Simulation summary

Crystal; Symmetry; Case; Method; Result
Pt; Fm-3m; solute Co on the (111) surface, unreconstructed, with the B step (close-packed, with a triangular microfacet), on the vicinal (332) surface with terraces 12.8 Å wide, one Co per 8.3 Å of step, with Co as an adatom on the terrace, in an fcc hollow; DFT-PBEsol; magnetic moment on the Co atom 2.1 Bohr magnetons
AuAl2; Fm-3m; Co migration by the vacancy mechanism, on Al's site, paired with a vacancy of Al; optB86b-vdW on r2SCAN geometries; transition-state cobalt magnetic moment 0 Bohr magnetons
Cu; Fm-3m; solute Co on the (100) surface, unreconstructed, with the step along [011], on the vicinal (9 -1 1) surface with terraces 11.4 Å wide, one Co per 7.6 Å of step, with Co in place of a step-edge Cu atom; LDA on rescaled PBEsol geometries; magnetic moment on the Co atom 1.4 Bohr magnetons